## HfZr3Zn8 (space group P3m1, trigonal)
SCAN+rVV10 results
density of electronic states g(E) within roughly 0.4 eV on either side of the Fermi level: 0.911 states/eV per atom

## CrMnAl (space group I4mm)
optB88-vdW results
density of electronic states g(E) within roughly 0.4 eV on either side of the Fermi level: 0.640 states/eV per atom

## Ba2SrAu (space group P4/mmm, tetragonal)
DFT-HSE06 results
density of electronic states g(E) within roughly 0.4 eV on either side of the Fermi level: 0.891 states/eV per atom

## PtAuGa2 (space group P-3m1, trigonal), point defect Ag_Au, 1 in 9
SG4 results
density of electronic states g(E) within roughly 0.4 eV on either side of the Fermi level: 0.367 states/eV per atom

## PdIn2 (space group I4/mcm, tetragonal), point defect V_Pd^0, 24-atom cell
DFT-r2SCAN results
density of electronic states g(E) within roughly 0.4 eV on either side of the Fermi level: 0.414 states/eV per atom

## Pd2Se3 (space group R-3c, rhombohedral), point defect Se_Pd^0, 30-atom cell
HSE12s results
density of electronic states g(E) within roughly 0.4 eV on either side of the Fermi level: 0.413 states/eV per atom

## ZrV6Fe2 (space group C2/m, monoclinic)
MS-B86bl results
density of electronic states g(E) within roughly 0.4 eV on either side of the Fermi level: 0.926 states/eV per atom

## HfTaS2Te2 (space group P3m1, trigonal)
DFT-PBEsol results
density of electronic states g(E) within roughly 0.4 eV on either side of the Fermi level: 0.467 states/eV per atom

## NbMn2 (space group P6_3/mmc, hexagonal)
DFT-HSE06 results
density of electronic states g(E) within roughly 0.4 eV on either side of the Fermi level: 0.853 states/eV per atom

## ZrCrGe (space group P31m, trigonal), point defect V_Zr^0, 27-atom cell
rev-vdW-DF2 results
density of electronic states g(E) within roughly 0.4 eV on either side of the Fermi level: 0.788 states/eV per atom
spin polarization P close to the Fermi level: -4.41 %
total spin moment m_s of the cell: 17.4 μB
max. atomic spin moment m_s: 2.324 μB

## orthorhombic dichromium boride
revTPSS results
density of electronic states g(E) within roughly 0.4 eV on either side of the Fermi level: 0.806 states/eV per atom

## SrAg8Ga4 (space group C2/m, monoclinic), point defect V_Ag^0 (14-fold site), 26-atom cell
DFT-HSE06 results
density of electronic states g(E) within roughly 0.4 eV on either side of the Fermi level: 0.269 states/eV per atom

## Sc10Ge3Te3 (space group P-62m), neutral Sc-on-Te antisite, 32-atom cell
DFT-HSE06 results
density of electronic states g(E) within roughly 0.4 eV on either side of the Fermi level: 0.632 states/eV per atom

## TiCrP (space group P-62m, hexagonal)
DFT-r2SCAN results
density of electronic states g(E) within roughly 0.4 eV on either side of the Fermi level: 0.582 states/eV per atom
arithmetic mean of the Voigt and Reuss shear moduli: 132.0 GPa
VRH Young's modulus: 329.1 GPa
second-order elastic constant C11: 391.4 GPa
second-order elastic constant C12: 148.7 GPa
second-order elastic constant C13: 134.2 GPa

## WPt6Ni (space group P4/mmm, tetragonal), point defect Ir_Pt (next to 8 Pt and 4 W), 1 in 24
DFT-HSE06 results
density of electronic states g(E) within roughly 0.4 eV on either side of the Fermi level: 0.482 states/eV per atom
spin polarization P close to the Fermi level: -14.72 %
total spin moment m_s of the cell: 5.486 μB
max. atomic spin moment m_s: 1.038 μB

## Ru3CoNi2Al6 (space group I4/mmm, tetragonal), point defect Co_Ru^0 (site 2 of 2), 24-atom cell
DFT (LDA) results
density of electronic states g(E) within roughly 0.4 eV on either side of the Fermi level: 0.341 states/eV per atom

## PdAu2Zn2 (space group R-3m), neutral Pd vacancy, 35-atom cell
OFR2 results
density of electronic states g(E) within roughly 0.4 eV on either side of the Fermi level: 0.260 states/eV per atom

## Ga6Al2N5As3 (space group P1, triclinic), point defect Ga_Al^0 (next to 4 N), 32-atom cell
r²SCAN+SOC results
density of electronic states g(E) within roughly 0.4 eV on either side of the Fermi level: 0.043 states/eV per atom

## MnFe2Al (space group F-43m, cubic), point defect V_Fe^0 (next to 4 Al and 4 Fe), 32-atom cell
DFT-HSE06 results
density of electronic states g(E) within roughly 0.4 eV on either side of the Fermi level: 0.335 states/eV per atom
spin polarization P close to the Fermi level: -5.58 %
total spin moment m_s of the cell: 20.92 μB
max. atomic spin moment m_s: 3.845 μB

## Sr3Ca2Al5Sn (space group P-6m2)
revTPSS results
density of electronic states g(E) within roughly 0.4 eV on either side of the Fermi level: 0.442 states/eV per atom

## CoNiCu3Al5 (space group P4mm, tetragonal), point defect V_Cu^0 (site 1 of 3), 40-atom cell
DFT-r2SCAN results
density of electronic states g(E) within roughly 0.4 eV on either side of the Fermi level: 0.218 states/eV per atom
spin polarization P close to the Fermi level: 8.70 %
total spin moment m_s of the cell: 2.434 μB
max. atomic spin moment m_s: 0.842 μB

## Ni3Si (space group Pm-3m)
DFT-PBEsol results
density of electronic states g(E) within roughly 0.4 eV on either side of the Fermi level: 0.623 states/eV per atom

## Sc6MoAs2 (space group P-62m, hexagonal), point defect Lu_Sc (12-fold site), 1 in 18
DFT-r2SCAN results
density of electronic states g(E) within roughly 0.4 eV on either side of the Fermi level: 0.660 states/eV per atom

## CrIr3 (space group Pm-3m, cubic), point defect Mn_Ir, 1 in 24
DFT-r2SCAN results
density of electronic states g(E) within roughly 0.4 eV on either side of the Fermi level: 0.735 states/eV per atom
spin polarization P close to the Fermi level: 32.01 %
total spin moment m_s of the cell: 14.85 μB
max. atomic spin moment m_s: 3.425 μB

## Sc8As3Se4 (space group C2/m, monoclinic), point defect Sn_As (site 2 of 2), 1 in 6
DFT-r2SCAN results
density of electronic states g(E) within roughly 0.4 eV on either side of the Fermi level: 0.463 states/eV per atom

## HfTiAg2 (space group Cmm2, orthorhombic)
DFT (LDA) results
density of electronic states g(E) within roughly 0.4 eV on either side of the Fermi level: 0.546 states/eV per atom

## Hf2FeIr (space group P4/mmm, tetragonal)
r²SCAN+rVV10 results
density of electronic states g(E) within roughly 0.4 eV on either side of the Fermi level: 0.553 states/eV per atom
spin polarization P close to the Fermi level: 18.54 %
max. atomic spin moment m_s: 1.606 μB

## Au2Ag7InSn2 (space group Amm2, orthorhombic)
vdW-DF3-opt1 results
density of electronic states g(E) within roughly 0.4 eV on either side of the Fermi level: 0.305 states/eV per atom

## GdCu2 (space group Fd-3m, cubic)
TM results
density of electronic states g(E) within roughly 0.4 eV on either side of the Fermi level: 0.883 states/eV per atom
spin polarization P close to the Fermi level: -5.24 %
max. atomic spin moment m_s: 6.912 μB

## Y5Ge3 (space group P6_3/mcm, hexagonal)
DFT (LDA) results
density of electronic states g(E) within roughly 0.4 eV on either side of the Fermi level: 0.666 states/eV per atom

## Ba3FeTa2O9 (space group P-3m1), neutral Ba vacancy (site 1 of 2), 30-atom cell
DFT-PBEsol results
density of electronic states g(E) within roughly 0.4 eV on either side of the Fermi level: 0.033 states/eV per atom
spin polarization P close to the Fermi level: 12.14 %
total spin moment m_s of the cell: 10 μB
max. atomic spin moment m_s: 3.849 μB

## ZrTi2Ni9 (space group R-3m, rhombohedral)
DFT-r2SCAN results
density of electronic states g(E) within roughly 0.4 eV on either side of the Fermi level: 0.308 states/eV per atom